Within WC, TeO3 [#182] is found to have a total-energy difference E − E_R-3c of 71.39 meV atom⁻¹.
Lu2Se3 [#164] was studied in DFT-r2SCAN, where its total-energy difference E − E_R-3c equals 49.68 meV atom⁻¹.